First-principles data

Crystal & System & Theory & Remark & Reaction energy (each species adsorbed separately) [eV] \\
\hline
the reaction Si2H6* → SiH3SiH2* + H* on Si-terminated Mo3Si(110) precovered with 8.9 Cl per nm² & 1.35 nm² cell & rev-vdW-DF2 & not checked against measurements; an adsorbed state may be short-lived; the layer rearranges into a higher form than its reference, and a lower one may exist & 0.57 \\